Simulation summary

Task: estimate the DFT (PBEsol) result for Hf3TiO8 in Pmmm.
Answer: enthalpy of formation -3.42 eV per atom

Q: What does DFT (PBEsol) give for hexagonal C2SiZr in P6_3mc, no. 186?
A: The enthalpy of formation is 0.00 eV per atom.

Task: estimate the SCAN result for orthorhombic Ag5Mg3Y2 in Amm2, no. 38 (remark: doubtful: it includes the strain energy of another functional's geometry).
Answer: enthalpy of formation -0.15 eV per atom

Q: What does DFT (PBEsol) give for CdGePAs in R3m?
A: The enthalpy of formation is 0.09 eV per atom.

Task: estimate the DFT (r2SCAN) result for tetragonal AsTeTh in P4/nmm, no. 129.
Answer: enthalpy of formation -1.37 eV per atom

Q: What does DFT (PBEsol) give for trigonal C2SiSn in P3m1, no. 156?
A: The enthalpy of formation is 0.40 eV per atom.

Q: What does DFT (PBE) give for monoclinic HfO9Pb3Ti2 in Cm, no. 8 (remark: doubtful: it includes the strain energy of another functional's geometry)?
A: The enthalpy of formation is -2.39 eV per atom.

Q: What does LAK give for rhombohedral GaInP2 in R-3m, no. 166 (remark: doubtful: it includes the strain energy of another functional's geometry)?
A: The enthalpy of formation is 0.03 eV per atom.

Q: What does revTPSS give for cubic C7Si in P-43m, no. 215?
A: The enthalpy of formation is 0.40 eV per atom.

Q: What does PET-OMAD-S (machine-learned potential) give for Zr2WMoN4 in Cm?
A: The enthalpy of formation is -1.04 eV per atom.

Q: What does PET-OMat-S (machine-learned potential) give for cubic Al7Pd3 in Im-3m, no. 229?
A: The enthalpy of formation is -0.55 eV per atom.

Q: What does DFT (PBE) give for Ba2MnMoO6 in I4/mmm (remark: not the ground state)?
A: The enthalpy of formation is -2.39 eV per atom.